An O atom (bonded to 1 In, 1 Ga and 2 Zn; 3.28 Å from the defect) at an O vacancy holding two H (charge 0; as two H on metals; the missing O was bonded to 2 In and 2 Zn; nearest metals In at 2.1 Å, Zn at 2.3 Å, In at 2.4 Å, Zn at 2.6 Å and Zn at 3.7 Å) in amorphous In-Ga-Zn oxide (In:Ga:Zn = 5:1:3) was studied in r2SCAN meta-GGA (remark: not checked against measurements; a learned potential made the glass; with the core hole its sign may differ), where its initial-state O 1s binding-energy shift (relative to its element's mean in the defect-free film) equals -0.01 eV and its initial-state O 1s binding-energy shift (relative to the same atom without the defect) equals 0.21 eV.
An O atom (bonded to 2 In and 2 Zn; 3.71 Å from the defect) at interstitial H (charge +1; as a hydroxyl; nearest metals In at 2.6 Å, In at 2.7 Å, In at 2.7 Å, Zn at 2.9 Å and Ga at 2.9 Å) in In-Ga-Zn oxide (amorphous, 5:1:6 metal atomic ratio) was studied in r2SCAN meta-GGA (remark: not checked against measurements; a learned potential made the glass; includes a lasting rearrangement of the glass; without the cell's charged background, about 0.2 eV higher per unit of positive charge; with the core hole its sign may differ), where its initial-state O 1s binding-energy shift (relative to its element's mean in the defect-free film) equals -0.10 eV and its initial-state O 1s binding-energy shift (relative to the same atom without the defect) equals 0.17 eV.
An O atom (bonded to 1 In and 3 Zn; 3.72 Å from the defect) at interstitial H (charge +1; as a hydroxyl; nearest metals Zn at 2.4 Å, Ga at 2.7 Å, Zn at 2.8 Å, Ga at 2.8 Å and Zn at 2.9 Å) in reduced-density amorphous InGaZnO4 (ρ = 5.53 g cm⁻³) was studied in r2SCAN meta-GGA (remark: not checked against measurements; a learned potential made the glass; without the cell's charged background, about 0.2 eV higher per unit of positive charge; with the core hole its sign may differ), where its initial-state O 1s binding-energy shift (relative to its element's mean in the defect-free film) equals 0.69 eV and its initial-state O 1s binding-energy shift (relative to the same atom without the defect) equals 0.27 eV.
Within r2SCAN meta-GGA, an O atom (bonded to 3 Ga; 3.39 Å from the defect) at an O vacancy (charge 0; the missing O was bonded to 1 In, 1 Ga and 1 Zn; nearest metals In at 1.8 Å, Ga at 2.0 Å, Zn at 2.2 Å, In at 3.3 Å and In at 3.5 Å) in In-Ga-Zn oxide (amorphous, 2:3:1 metal atomic ratio) (remark: not checked against measurements; a learned potential made the glass; includes a lasting rearrangement of the glass; with the core hole its sign may differ) is found to have an initial-state O 1s binding-energy shift (relative to its element's mean in the defect-free film) of 0.41 eV and an initial-state O 1s binding-energy shift (relative to the same atom without the defect) of -0.12 eV.
Within r2SCAN meta-GGA, an O atom (bonded to 2 In, 1 Ga and 1 Zn; 2.77 Å from the defect) at an O vacancy (charge 0; the missing O was bonded to 2 In, 1 Ga and 1 Zn; nearest metals Ga at 1.5 Å, In at 2.1 Å, In at 2.6 Å, Zn at 2.9 Å and Zn at 3.0 Å) in In-Ga-Zn oxide (amorphous, 3:2:1 metal atomic ratio) (remark: not checked against measurements; a learned potential made the glass; with the core hole its sign may differ) is found to have an initial-state O 1s binding-energy shift (relative to its element's mean in the defect-free film) of 0.12 eV and an initial-state O 1s binding-energy shift (relative to the same atom without the defect) of 0.09 eV.
Interstitial H (charge +1) in amorphous In-Ga-Zn oxide (In:Ga:Zn = 1:3:6) was studied in r2SCAN meta-GGA (remark: not checked against measurements; a learned potential made the glass; without the cell's charged background, about 0.2 eV higher per unit of positive charge; with the core hole its sign may differ; some sites aren't minima in HSE06; some sites include a lasting rearrangement of the glass), where its initial-state O 1s binding-energy shift (averaged over the O other than a hydroxyl's within 4 Å of the defect, relative to the same atoms without it, mean over 31 sites) equals 0.10 eV, its initial-state O 1s binding-energy shift (averaged over the O other than a hydroxyl's within 4 Å of the defect, relative to the same atoms without it, lowest of 31 sites) equals -0.13 eV and its initial-state O 1s binding-energy shift (averaged over the O other than a hydroxyl's within 4 Å of the defect, relative to the same atoms without it, highest of 31 sites) equals 0.21 eV.
Within r2SCAN meta-GGA, an O atom (bonded to 5 In; to 4 In without the defect; 3.37 Å from the defect) at interstitial H (charge +1; as a hydroxyl; nearest metals In at 2.6 Å, In at 2.7 Å, In at 3.0 Å, In at 3.1 Å and In at 3.1 Å) in amorphous In-Zn oxide (In:Zn = 2:1) (remark: not checked against measurements; a learned potential made the glass; includes a lasting rearrangement of the glass; without the cell's charged background, about 0.2 eV higher per unit of positive charge; with the core hole its sign may differ) is found to have an initial-state O 1s binding-energy shift (relative to its element's mean in the defect-free film) of -0.20 eV and an initial-state O 1s binding-energy shift (relative to the same atom without the defect) of -0.27 eV.
Within r2SCAN meta-GGA, an O atom (bonded to 1 Ga and 3 Zn; 3.95 Å from the defect) at interstitial H (charge +1; as a hydroxyl; nearest metals Zn at 2.4 Å, Zn at 2.5 Å, Ga at 2.6 Å, Zn at 2.7 Å and Ga at 3.0 Å) in gallium zinc oxide (amorphous, 2 Ga per 1 Zn) (remark: not checked against measurements; a learned potential made the glass; includes a lasting rearrangement of the glass; without the cell's charged background, about 0.2 eV higher per unit of positive charge; with the core hole its sign may differ) is found to have an initial-state O 1s binding-energy shift (relative to its element's mean in the defect-free film) of 0.52 eV and an initial-state O 1s binding-energy shift (relative to the same atom without the defect) of 0.38 eV.
An O atom (bonded to 4 In; 2.91 Å from the defect) at interstitial H (charge -1; as H on metal; nearest metals In at 1.8 Å, In at 1.9 Å, Ga at 2.8 Å, In at 3.1 Å and In at 3.4 Å) in indium gallium oxide (amorphous, 3 In per 1 Ga) was studied in r2SCAN meta-GGA (remark: not checked against measurements; a learned potential made the glass; usually not the lowest form at this charge; without the cell's charged background, about 0.2 eV higher per unit of positive charge; with the core hole its sign may differ), where its initial-state O 1s binding-energy shift (relative to its element's mean in the defect-free film) equals -0.25 eV and its initial-state O 1s binding-energy shift (relative to the same atom without the defect) equals 0.04 eV.
Within r2SCAN meta-GGA, an O atom (bonded to 2 In and 2 Zn; 2.06 Å from the defect) at interstitial H (charge -1; as a hydroxyl; nearest metals Zn at 2.5 Å, Zn at 2.6 Å, Zn at 2.7 Å, Zn at 2.7 Å and In at 2.9 Å) in indium zinc oxide (amorphous, 1 In per 3 Zn) (remark: not checked against measurements; a learned potential made the glass; it may ionize in a larger cell; metals trap two of the electrons, and in HSE06 such forms are almost never as stable as charge +1; includes a lasting rearrangement of the glass; without the cell's charged background, about 0.2 eV higher per unit of positive charge; with the core hole its sign may differ) is found to have an initial-state O 1s binding-energy shift (relative to its element's mean in the defect-free film) of 0.17 eV and an initial-state O 1s binding-energy shift (relative to the same atom without the defect) of 0.21 eV.
An O atom (bonded to 2 In and 2 Zn; 3.03 Å from the defect) at an O vacancy holding one H (charge +1; as H on metal; the missing O was bonded to 2 In and 2 Zn; nearest metals Zn at 1.5 Å, In at 2.2 Å, In at 2.3 Å, Zn at 2.3 Å and Zn at 3.4 Å) in amorphous In-Ga-Zn oxide (In:Ga:Zn = 3:1:1) was studied in r2SCAN meta-GGA (remark: not checked against measurements; a learned potential made the glass; without the cell's charged background, about 0.2 eV higher per unit of positive charge; with the core hole its sign may differ), where its initial-state O 1s binding-energy shift (relative to its element's mean in the defect-free film) equals -0.13 eV and its initial-state O 1s binding-energy shift (relative to the same atom without the defect) equals -0.37 eV.
An O atom (bonded to 1 In and 2 Ga; 3.68 Å from the defect) at an O vacancy (charge +2; the missing O was bonded to 2 In and 1 Ga; nearest metals In at 2.3 Å, Ga at 2.7 Å, In at 2.8 Å, Ga at 3.1 Å and Ga at 3.3 Å) in In-Ga-Zn oxide (amorphous, 1:4:1 metal atomic ratio) was studied in r2SCAN meta-GGA (remark: not checked against measurements; a learned potential made the glass; without the cell's charged background, about 0.2 eV higher per unit of positive charge; with the core hole its sign may differ), where its initial-state O 1s binding-energy shift (relative to its element's mean in the defect-free film) equals -0.49 eV and its initial-state O 1s binding-energy shift (relative to the same atom without the defect) equals -0.14 eV.
An O atom (bonded to 4 In; 3.81 Å from the defect) at an O vacancy (charge +2; the missing O was bonded to 1 In, 2 Ga and 1 Zn; nearest metals Zn at 2.2 Å, Ga at 2.3 Å, Ga at 2.4 Å, In at 2.5 Å and Zn at 3.4 Å) in In-Ga-Zn oxide (amorphous, 3:1:2 metal atomic ratio) was studied in r2SCAN meta-GGA (remark: not checked against measurements; a learned potential made the glass; without the cell's charged background, about 0.2 eV higher per unit of positive charge; with the core hole its sign may differ), where its initial-state O 1s binding-energy shift (relative to its element's mean in the defect-free film) equals 0.38 eV and its initial-state O 1s binding-energy shift (relative to the same atom without the defect) equals -0.02 eV.
An O atom (bonded to 4 In; 3.59 Å from the defect) at interstitial H (charge +1; as a hydroxyl; nearest metals In at 2.5 Å, In at 2.6 Å, In at 2.6 Å, In at 2.7 Å and In at 3.2 Å) in In-Ga-Zn oxide (amorphous, 10:1:1 metal atomic ratio) was studied in r2SCAN meta-GGA (remark: not checked against measurements; a learned potential made the glass; without the cell's charged background, about 0.2 eV higher per unit of positive charge; with the core hole its sign may differ), where its initial-state O 1s binding-energy shift (relative to its element's mean in the defect-free film) equals 0.47 eV and its initial-state O 1s binding-energy shift (relative to the same atom without the defect) equals 0.03 eV.
Within r2SCAN meta-GGA, an O atom (bonded to 2 In, 1 Ga and 1 Zn; 2.81 Å from the defect) at interstitial H (charge -1; as H on metal; nearest metals Zn at 1.6 Å, In at 2.4 Å, Ga at 2.9 Å, In at 3.0 Å and In at 3.0 Å) in In-Ga-Zn oxide (amorphous, 4:1:1 metal atomic ratio) (remark: not checked against measurements; a learned potential made the glass; usually not the lowest form at this charge; without the cell's charged background, about 0.2 eV higher per unit of positive charge; with the core hole its sign may differ) is found to have an initial-state O 1s binding-energy shift (relative to its element's mean in the defect-free film) of -0.21 eV and an initial-state O 1s binding-energy shift (relative to the same atom without the defect) of -0.38 eV.
An O atom (bonded to 3 Ga; 3.25 Å from the defect) at interstitial H (charge -1; as a hydroxyl; nearest metals Ga at 2.5 Å, Ga at 2.8 Å, Ga at 2.8 Å, Ga at 2.8 Å and Zn at 3.2 Å) in gallium zinc oxide (amorphous, 5 Ga per 1 Zn) was studied in r2SCAN meta-GGA (remark: not checked against measurements; a learned potential made the glass; metals trap two of the electrons; without the cell's charged background, about 0.2 eV higher per unit of positive charge; with the core hole its sign may differ), where its initial-state O 1s binding-energy shift (relative to its element's mean in the defect-free film) equals -0.34 eV and its initial-state O 1s binding-energy shift (relative to the same atom without the defect) equals -0.03 eV.
Within r2SCAN meta-GGA, an O atom (bonded to 2 In and 2 Zn; 2.57 Å from the defect) at interstitial H (charge -1; as H on metal; nearest metals Zn at 1.9 Å, In at 1.9 Å, Zn at 2.2 Å, Zn at 2.5 Å and Zn at 3.2 Å) in amorphous In-Ga-Zn oxide (In:Ga:Zn = 1:1:4) (remark: not checked against measurements; a learned potential made the glass; usually not the lowest form at this charge; includes a lasting rearrangement of the glass; without the cell's charged background, about 0.2 eV higher per unit of positive charge; with the core hole its sign may differ) is found to have an initial-state O 1s binding-energy shift (relative to its element's mean in the defect-free film) of -0.25 eV and an initial-state O 1s binding-energy shift (relative to the same atom without the defect) of -0.34 eV.
Within r2SCAN meta-GGA, an O atom (bonded to 1 In and 3 Zn; 3.40 Å from the defect) at an O vacancy (charge +2; the missing O was bonded to 1 In and 3 Zn; nearest metals Zn at 2.5 Å, In at 2.8 Å, Zn at 2.9 Å, Zn at 3.0 Å and Zn at 3.1 Å) in indium zinc oxide (amorphous, 1 In per 2 Zn) (remark: not checked against measurements; a learned potential made the glass; without the cell's charged background, about 0.2 eV higher per unit of positive charge; with the core hole its sign may differ) is found to have an initial-state O 1s binding-energy shift (relative to its element's mean in the defect-free film) of -0.13 eV and an initial-state O 1s binding-energy shift (relative to the same atom without the defect) of -0.07 eV.
Within r2SCAN meta-GGA, an O atom (bonded to 1 In and 2 Ga; 3.25 Å from the defect) at an O vacancy (charge 0; the missing O was bonded to 1 In, 1 Ga and 1 Zn; nearest metals Ga at 1.6 Å, Zn at 1.8 Å, In at 2.5 Å, Zn at 3.2 Å and Ga at 3.3 Å) in In-Ga-Zn oxide (amorphous, 1:2:1 metal atomic ratio) (remark: not checked against measurements; a learned potential made the glass; with the core hole its sign may differ) is found to have an initial-state O 1s binding-energy shift (relative to its element's mean in the defect-free film) of -0.08 eV and an initial-state O 1s binding-energy shift (relative to the same atom without the defect) of -0.29 eV.
An O atom (bonded to 1 Ga and 2 Zn; 3.40 Å from the defect) at an O vacancy (charge 0; the missing O was bonded to 2 Ga and 1 Zn; nearest metals Ga at 1.3 Å, Ga at 1.5 Å, Zn at 2.6 Å, Zn at 3.1 Å and Zn at 3.1 Å) in gallium zinc oxide (amorphous, 1 Ga per 5 Zn) was studied in r2SCAN meta-GGA (remark: not checked against measurements; a learned potential made the glass; with the core hole its sign may differ), where its initial-state O 1s binding-energy shift (relative to its element's mean in the defect-free film) equals -0.24 eV and its initial-state O 1s binding-energy shift (relative to the same atom without the defect) equals -0.04 eV.
An O atom (bonded to 1 In, 1 Ga and 2 Zn; 2.87 Å from the defect) at an O vacancy holding one H (charge +1; as H on metal; the missing O was bonded to 2 Ga and 2 Zn; nearest metals Zn at 1.7 Å, Ga at 1.9 Å, Ga at 2.3 Å, Zn at 2.4 Å and Ga at 3.4 Å) in amorphous In-Ga-Zn oxide (In:Ga:Zn = 1:3:2) was studied in r2SCAN meta-GGA (remark: not checked against measurements; a learned potential made the glass; without the cell's charged background, about 0.2 eV higher per unit of positive charge; with the core hole its sign may differ), where its initial-state O 1s binding-energy shift (relative to its element's mean in the defect-free film) equals 0.69 eV and its initial-state O 1s binding-energy shift (relative to the same atom without the defect) equals 0.12 eV.
Within r2SCAN meta-GGA, an O atom (bonded to 4 In; 3.34 Å from the defect) at an O vacancy with one H 2.3 Å away (charge -1; as H on metal; the missing O was bonded to 1 In and 2 Zn; the metals nearest to the vacant site are Zn at 1.5 Å, Zn at 1.6 Å, In at 1.8 Å, In at 3.0 Å and In at 3.7 Å) in indium zinc oxide (amorphous, 5 In per 1 Zn) (remark: not checked against measurements; a learned potential made the glass; it may ionize in a larger cell; metals trap two of the electrons, and in HSE06 such forms are almost never as stable as charge +1; without the cell's charged background, about 0.2 eV higher per unit of positive charge; with the core hole its sign may differ) is found to have an initial-state O 1s binding-energy shift (relative to its element's mean in the defect-free film) of -0.05 eV and an initial-state O 1s binding-energy shift (relative to the same atom without the defect) of -0.02 eV.
An O atom (bonded to 2 In, 1 Ga and 1 Zn; 3.72 Å from the defect) at interstitial H (charge -1; as a hydroxyl; nearest metals In at 2.5 Å, In at 2.5 Å, Zn at 2.9 Å, In at 2.9 Å and Zn at 3.0 Å) in amorphous In-Ga-Zn oxide (In:Ga:Zn = 2:1:3) was studied in r2SCAN meta-GGA (remark: not checked against measurements; a learned potential made the glass; metals trap two of the electrons, and in HSE06 such forms are almost never as stable as charge +1; includes a lasting rearrangement of the glass; without the cell's charged background, about 0.2 eV higher per unit of positive charge; with the core hole its sign may differ), where its initial-state O 1s binding-energy shift (relative to its element's mean in the defect-free film) equals 0.30 eV and its initial-state O 1s binding-energy shift (relative to the same atom without the defect) equals -0.09 eV.
An O atom (bonded to 2 In and 1 Ga; 3.45 Å from the defect) at interstitial H (charge -1; as H on metal; nearest metals Ga at 1.5 Å, Ga at 2.8 Å, Ga at 3.0 Å, Ga at 3.3 Å and In at 3.4 Å) in indium gallium oxide (amorphous, 1 In per 2 Ga) was studied in r2SCAN meta-GGA (remark: not checked against measurements; a learned potential made the glass; usually not the lowest form at this charge; without the cell's charged background, about 0.2 eV higher per unit of positive charge; with the core hole its sign may differ), where its initial-state O 1s binding-energy shift (relative to its element's mean in the defect-free film) equals 0.17 eV and its initial-state O 1s binding-energy shift (relative to the same atom without the defect) equals 0.10 eV.
Within r2SCAN meta-GGA, an O atom (bonded to 2 In and 1 Ga; 3.52 Å from the defect) at interstitial H (charge -1; as H on metal; nearest metals Ga at 1.8 Å, In at 1.9 Å, Ga at 2.5 Å, Ga at 2.9 Å and Ga at 3.1 Å) in indium gallium oxide (amorphous, 2 In per 1 Ga) (remark: not checked against measurements; a learned potential made the glass; usually not the lowest form at this charge; without the cell's charged background, about 0.2 eV higher per unit of positive charge; with the core hole its sign may differ) is found to have an initial-state O 1s binding-energy shift (relative to its element's mean in the defect-free film) of -0.51 eV and an initial-state O 1s binding-energy shift (relative to the same atom without the defect) of -0.31 eV.
An O atom (bonded to 1 In and 3 Zn; 2.46 Å from the defect) at an O vacancy holding two H (charge 0; as two H on metals; the missing O was bonded to 3 In and 1 Zn; nearest metals Zn at 1.9 Å, In at 2.1 Å, In at 2.2 Å, In at 2.8 Å and In at 3.0 Å) in indium zinc oxide (amorphous, 1 In per 1 Zn) was studied in r2SCAN meta-GGA (remark: not checked against measurements; a learned potential made the glass; with the core hole its sign may differ), where its initial-state O 1s binding-energy shift (relative to its element's mean in the defect-free film) equals 0.64 eV and its initial-state O 1s binding-energy shift (relative to the same atom without the defect) equals -0.11 eV.
Within r2SCAN meta-GGA, an O atom (bonded to 1 Ga and 3 Zn; 2.89 Å from the defect) at interstitial H (charge -1; as a hydroxyl; nearest metals Zn at 2.5 Å, Ga at 2.5 Å, Zn at 2.5 Å, Ga at 2.6 Å and Ga at 3.0 Å) in amorphous Ga-Zn oxide (Ga:Zn = 1:1) (remark: not checked against measurements; a learned potential made the glass; metals trap two of the electrons; includes a lasting rearrangement of the glass; without the cell's charged background, about 0.2 eV higher per unit of positive charge; with the core hole its sign may differ) is found to have an initial-state O 1s binding-energy shift (relative to its element's mean in the defect-free film) of 0.13 eV and an initial-state O 1s binding-energy shift (relative to the same atom without the defect) of -0.02 eV.
An O atom (bonded to 2 In and 1 Ga; to 3 In and 1 Ga without the defect; 3.09 Å from the defect) at an O vacancy (charge +2; the missing O was bonded to 1 In and 2 Ga; nearest metals Ga at 1.8 Å, Ga at 2.3 Å, In at 2.5 Å, In at 3.1 Å and In at 3.4 Å) in amorphous In-Ga oxide (In:Ga = 1:1) was studied in r2SCAN meta-GGA (remark: not checked against measurements; a learned potential made the glass; without the cell's charged background, about 0.2 eV higher per unit of positive charge; with the core hole its sign may differ), where its initial-state O 1s binding-energy shift (relative to its element's mean in the defect-free film) equals 0.05 eV and its initial-state O 1s binding-energy shift (relative to the same atom without the defect) equals -0.40 eV.
An O atom (bonded to 3 Ga; 2.63 Å from the defect) at an O vacancy holding two H (charge 0; as two H on metals; the missing O was bonded to 3 Ga; nearest metals Ga at 1.9 Å, Ga at 1.9 Å, Ga at 2.1 Å, Ga at 3.1 Å and Ga at 3.6 Å) in indium gallium oxide (amorphous, 1 In per 5 Ga) was studied in r2SCAN meta-GGA (remark: not checked against measurements; a learned potential made the glass; with the core hole its sign may differ), where its initial-state O 1s binding-energy shift (relative to its element's mean in the defect-free film) equals 0.04 eV and its initial-state O 1s binding-energy shift (relative to the same atom without the defect) equals 0.17 eV.
An O atom (bonded to 4 Zn; 2.53 Å from the defect) at interstitial H (charge -1; as H on metal; nearest metals Zn at 1.6 Å, Zn at 1.6 Å, Zn at 2.6 Å, Zn at 2.7 Å and Zn at 2.9 Å) in indium zinc oxide (amorphous, 1 In per 5 Zn) was studied in r2SCAN meta-GGA (remark: not checked against measurements; a learned potential made the glass; the structure isn't a minimum in HSE06; usually not the lowest form at this charge; includes a lasting rearrangement of the glass; without the cell's charged background, about 0.2 eV higher per unit of positive charge; with the core hole its sign may differ), where its initial-state O 1s binding-energy shift (relative to its element's mean in the defect-free film) equals 0.03 eV and its initial-state O 1s binding-energy shift (relative to the same atom without the defect) equals 0.06 eV.
An O atom (bonded to 1 Ga and 2 Zn; 2.94 Å from the defect) at an O vacancy holding two H (charge +2; as one H on metal and a hydroxyl; the missing O was bonded to 1 Ga and 3 Zn; nearest metals Ga at 1.7 Å, Zn at 2.3 Å, Zn at 2.8 Å, Zn at 3.0 Å and Zn at 3.4 Å) in amorphous Ga-Zn oxide (Ga:Zn = 1:2) was studied in r2SCAN meta-GGA (remark: not checked against measurements; a learned potential made the glass; without the cell's charged background, about 0.2 eV higher per unit of positive charge; with the core hole its sign may differ), where its initial-state O 1s binding-energy shift (relative to its element's mean in the defect-free film) equals 0.21 eV and its initial-state O 1s binding-energy shift (relative to the same atom without the defect) equals -0.08 eV.
Within r2SCAN meta-GGA, an O atom (neighbours Zn at 1.91 Å (which has 4 O), Zn at 2.02 Å (4 O), Zn at 2.03 Å (4 O), In at 2.19 Å (5 O)) in In-Ga-Zn oxide (amorphous, 1:1:2 metal atomic ratio) (sample 8, generated by quenching, no defect introduced) (remark: not checked against measurements; a learned potential made the glass) is found to have an initial-state O 1s binding-energy shift (relative to its element's mean in the defect-free film) of 0.52 eV.